{"compound": "amorphous In-Zn mixed oxide with a molar In-to-Zn ratio of 1:2", "system": "O atom (bonded to 2 In and 2 Zn; 3.08 Å from the defect) at interstitial H (charge +1; as a hydroxyl; nearest metals Zn at 2.3 Å, Zn at 2.5 Å, Zn at 2.5 Å, In at 2.6 Å and Zn at 2.7 Å)", "method": "LAK on r2SCAN geometries", "remark": "such values missed their lab check; a learned potential made the glass; the sign means little, as η is near 1", "quadrupole coupling C_Q of ¹⁷O [MHz]": -1.71}
{"compound": "amorphous phase of InGaZnO4 (3 K/ps quench)", "system": "O atom (bonded to 1 In and 2 Ga at 1.86 to 2.16 Å), defect-free quenched configuration #6", "method": "HSE06 on r2SCAN geometries", "remark": "such values missed their lab check; a learned potential made the glass", "quadrupole coupling C_Q of ¹⁷O [MHz]": 5.79}
{"compound": "amorphous In-Ga mixed oxide with a molar In-to-Ga ratio of 2:1", "system": "O atom (bonded to 3 In and 1 Ga at 1.91 to 2.43 Å), defect-free quenched configuration #8", "method": "HSE06 on r2SCAN geometries", "remark": "such values missed their lab check; a learned potential made the glass", "quadrupole coupling C_Q of ¹⁷O [MHz]": 4.10}
{"compound": "amorphous In-Ga oxide (In:Ga = 1:1)", "system": "O atom (bonded to 1 In and 2 Ga; 3.66 Å from the defect) at an O vacancy with one H 2.4 Å away (charge -1; as H on metal; the missing O was bonded to 1 In and 2 Ga; the metals nearest to the vacant site are Ga at 1.3 Å, In at 1.9 Å, Ga at 2.2 Å, Ga at 3.6 Å and In at 3.6 Å)", "method": "HSE06 on r2SCAN geometries", "remark": "such values missed their lab check; a learned potential made the glass; metals trap two of the electrons, and in HSE06 such forms are almost never as stable as charge +1", "quadrupole coupling C_Q of ¹⁷O [MHz]": 4.66}
{"compound": "amorphous Ga-Zn mixed oxide with a molar Ga-to-Zn ratio of 5:1", "system": "O atom (bonded to 1 Ga and 2 Zn at 1.78 to 1.97 Å), defect-free quenched configuration #6", "method": "HSE06 on r2SCAN geometries", "remark": "such values missed their lab check; a learned potential made the glass", "quadrupole coupling C_Q of ¹⁷O [MHz]": 5.13}
{"compound": "amorphous Ga2O3 (a-Ga2O3)", "system": "O atom (bonded to 3 Ga at 1.87 to 1.97 Å), defect-free quenched configuration #5", "method": "r2SCAN", "remark": "such values missed their lab check; a learned potential made the glass", "quadrupole coupling C_Q of ¹⁷O [MHz]": 5.16, "field-gradient asymmetry η": 0.57}
{"compound": "a-InGaZnO (In:Ga:Zn = 2:3:1)", "system": "O atom (bonded to 2 In, 1 Ga and 1 Zn; 3.61 Å from the defect) at interstitial H (charge -1; as a hydroxyl; nearest metals Zn at 2.4 Å, Ga at 2.6 Å, In at 2.7 Å, In at 2.8 Å and Ga at 3.0 Å)", "method": "HSE06 on r2SCAN geometries", "remark": "such values missed their lab check; a learned potential made the glass; it may ionize in a larger cell; metals trap two of the electrons, and in HSE06 such forms are almost never as stable as charge +1", "quadrupole coupling C_Q of ¹⁷O [MHz]": 2.25}
{"compound": "amorphous In-Ga oxide (In:Ga = 1:5)", "system": "O atom (bonded to 3 Ga at 1.80 to 2.00 Å), defect-free, quenched sample 7", "method": "HSE06 on r2SCAN geometries", "remark": "such values missed their lab check; a learned potential made the glass", "quadrupole coupling C_Q of ¹⁷O [MHz]": 5.55}
{"compound": "a-InGaZnO (In:Ga:Zn = 3:1:1)", "system": "O atom (bonded to 3 In and 1 Ga at 2.07 to 2.57 Å), defect-free quenched configuration #7", "method": "HSE06 on r2SCAN geometries", "remark": "such values missed their lab check; a learned potential made the glass; the sign means little, as η is near 1", "quadrupole coupling C_Q of ¹⁷O [MHz]": 3.35}
{"compound": "amorphous In-Zn mixed oxide with a molar In-to-Zn ratio of 5:1", "system": "O atom (bonded to 4 In at 2.17 to 2.42 Å), defect-free quenched configuration #3", "method": "r2SCAN", "remark": "such values missed their lab check; a learned potential made the glass", "quadrupole coupling C_Q of ¹⁷O [MHz]": 2.63, "field-gradient asymmetry η": 0.70}
{"compound": "amorphous Ga-Zn mixed oxide with a molar Ga-to-Zn ratio of 1:1", "system": "O atom (bonded to 1 Ga and 3 Zn; 3.90 Å from the defect) at interstitial H (charge -1; as H on metal; nearest metals Ga at 1.6 Å, Zn at 2.2 Å, Ga at 2.5 Å, Zn at 2.9 Å and Zn at 3.0 Å)", "method": "HSE06 on r2SCAN geometries", "remark": "such values missed their lab check; a learned potential made the glass; usually not the lowest form at this charge", "quadrupole coupling C_Q of ¹⁷O [MHz]": 2.76}
{"compound": "amorphous In2O3", "system": "O atom (bonded to 3 In; to 4 In without the defect; 3.37 Å from the defect) at an O vacancy (charge +2; the missing O was bonded to 4 In; nearest metals In at 2.5 Å, In at 2.5 Å, In at 2.5 Å, In at 2.7 Å and In at 3.5 Å)", "method": "LAK on r2SCAN geometries", "remark": "such values missed their lab check; a learned potential made the glass", "quadrupole coupling C_Q of ¹⁷O [MHz]": 4.84}
{"compound": "amorphous Ga-Zn mixed oxide with a molar Ga-to-Zn ratio of 1:5", "system": "O atom (bonded to 1 Ga and 2 Zn; to 1 Ga and 3 Zn without the defect; 2.81 Å from the defect) at an O vacancy holding one H (charge +1; as H on metal; the missing O was bonded to 1 Ga and 2 Zn; nearest metals Zn at 1.7 Å, Zn at 1.8 Å, Ga at 2.9 Å, Zn at 3.0 Å and Zn at 3.5 Å)", "method": "HSE06 on r2SCAN geometries", "remark": "such values missed their lab check; a learned potential made the glass", "quadrupole coupling C_Q of ¹⁷O [MHz]": 5.60}
{"compound": "amorphous In-Zn mixed oxide with a molar In-to-Zn ratio of 2:1", "system": "O atom (bonded to 3 In and 1 Zn; to 4 In without the defect; 3.25 Å from the defect) at an O vacancy (charge 0; the missing O was bonded to 3 In; nearest metals In at 1.9 Å, In at 2.0 Å, In at 2.5 Å, Zn at 3.0 Å and Zn at 3.1 Å)", "method": "LAK on r2SCAN geometries", "remark": "such values missed their lab check; a learned potential made the glass", "quadrupole coupling C_Q of ¹⁷O [MHz]": 2.46}
{"compound": "a-InGaZnO (In:Ga:Zn = 1:3:6)", "system": "O atom (bonded to 1 Ga and 2 Zn; 3.12 Å from the defect) at an O vacancy with one H 2.9 Å away (charge -1; as H on metal; the missing O was bonded to 1 Ga and 3 Zn; the metals nearest to the vacant site are Zn at 1.7 Å, Ga at 1.7 Å, Zn at 1.7 Å, Zn at 2.6 Å and Zn at 2.9 Å)", "method": "HSE06 on r2SCAN geometries", "remark": "such values missed their lab check; a learned potential made the glass; metals trap two of the electrons, and in HSE06 such forms are almost never as stable as charge +1", "quadrupole coupling C_Q of ¹⁷O [MHz]": 4.77}
{"compound": "amorphous In-Ga-Zn oxide (In:Ga:Zn = 1:1:4)", "system": "O atom (bonded to 1 In and 3 Zn at 1.96 to 2.19 Å), defect-free, quenched sample 5", "method": "HSE06 on r2SCAN geometries", "remark": "such values missed their lab check; a learned potential made the glass", "quadrupole coupling C_Q of ¹⁷O [MHz]": -2.08}
{"compound": "a-InGaZnO (In:Ga:Zn = 1:1:2)", "system": "O atom (bonded to 2 In and 1 Zn at 1.87 to 2.15 Å), defect-free quenched configuration #7", "method": "r2SCAN", "remark": "such values missed their lab check; a learned potential made the glass", "quadrupole coupling C_Q of ¹⁷O [MHz]": 3.99, "field-gradient asymmetry η": 0.50}
{"compound": "amorphous Ga-Zn mixed oxide with a molar Ga-to-Zn ratio of 2:1", "system": "O atom (bonded to 2 Ga and 1 Zn; 2.86 Å from the defect) at an O vacancy with one H 3.4 Å away (charge +1; as H on metal; the missing O was bonded to 2 Ga and 1 Zn; the metals nearest to the vacant site are Ga at 1.7 Å, Ga at 2.0 Å, Zn at 2.1 Å, Ga at 3.3 Å and Zn at 3.4 Å)", "method": "HSE06 on r2SCAN geometries", "remark": "such values missed their lab check; a learned potential made the glass; the sign means little, as η is near 1", "quadrupole coupling C_Q of ¹⁷O [MHz]": -4.59}
{"compound": "amorphous In-Ga mixed oxide with a molar In-to-Ga ratio of 3:1", "system": "O atom (bonded to 2 In and 1 Ga; 3.01 Å from the defect) at interstitial H (charge +1; as a hydroxyl; nearest metals Ga at 2.4 Å, In at 2.6 Å, In at 2.7 Å, In at 3.4 Å and In at 3.6 Å)", "method": "LAK on r2SCAN geometries", "remark": "such values missed their lab check; a learned potential made the glass", "quadrupole coupling C_Q of ¹⁷O [MHz]": 5.57}
{"compound": "amorphous Ga-Zn oxide (Ga:Zn = 1:2)", "system": "O atom (bonded to 2 Ga and 2 Zn; 2.92 Å from the defect) at an O vacancy holding one H (charge +1; as H on metal; the missing O was bonded to 1 Ga and 2 Zn; nearest metals Ga at 1.7 Å, Zn at 1.9 Å, Zn at 3.3 Å, Zn at 3.3 Å and Ga at 3.3 Å)", "method": "HSE06 on r2SCAN geometries", "remark": "such values missed their lab check; a learned potential made the glass", "quadrupole coupling C_Q of ¹⁷O [MHz]": -5.22}
{"compound": "a-InGaZnO (In:Ga:Zn = 3:2:1)", "system": "O atom (bonded to 4 In; 3.41 Å from the defect) at an O vacancy (charge +2; the missing O was bonded to 4 In; nearest metals In at 2.2 Å, In at 2.4 Å, In at 2.5 Å, In at 2.5 Å and In at 3.0 Å)", "method": "LAK on r2SCAN geometries", "remark": "such values missed their lab check; a learned potential made the glass; the sign means little, as η is near 1", "quadrupole coupling C_Q of ¹⁷O [MHz]": -1.80}
{"compound": "a-InGaZnO (In:Ga:Zn = 4:1:1)", "system": "O atom (bonded to 3 In; 3.22 Å from the defect) at an O vacancy (charge 0; the missing O was bonded to 4 In; nearest metals In at 2.0 Å, In at 2.1 Å, In at 2.5 Å, In at 2.7 Å and Ga at 3.4 Å)", "method": "LAK on r2SCAN geometries", "remark": "such values missed their lab check; a learned potential made the glass", "quadrupole coupling C_Q of ¹⁷O [MHz]": 4.98}
{"compound": "amorphous In-Ga mixed oxide with a molar In-to-Ga ratio of 1:2", "system": "O atom (bonded to 1 In and 3 Ga; 2.49 Å from the defect) at an O vacancy holding two H (charge 0; as two H on metals; the missing O was bonded to 1 In and 2 Ga; nearest metals Ga at 2.0 Å, Ga at 2.2 Å, In at 2.3 Å, Ga at 2.8 Å and Ga at 3.5 Å)", "method": "HSE06 on r2SCAN geometries", "remark": "such values missed their lab check; a learned potential made the glass", "quadrupole coupling C_Q of ¹⁷O [MHz]": 1.63}
{"compound": "amorphous In-Zn mixed oxide with a molar In-to-Zn ratio of 1:5", "system": "O atom (bonded to 1 In and 3 Zn; 1.66 Å from the defect) at interstitial H (charge -1; as a hydroxyl; nearest metals Zn at 2.4 Å, Zn at 2.4 Å, Zn at 2.7 Å, Zn at 2.7 Å and Zn at 3.0 Å)", "method": "LAK on r2SCAN geometries", "remark": "such values missed their lab check; a learned potential made the glass; it may ionize in a larger cell; metals trap two of the electrons, and in HSE06 such forms are almost never as stable as charge +1; includes a lasting rearrangement of the glass", "quadrupole coupling C_Q of ¹⁷O [MHz]": 1.88}